compound	symmetry	theory	remark	phonon-induced electrical resistivity in the c direction at 300 K [μΩ·cm]
BaMgAu	P4/nmm	DFT-r2SCAN	doubtful	57.44
ZnPt₂Mg₃Si₂	P3m1	DFT-PBEsol	doubtful	98.96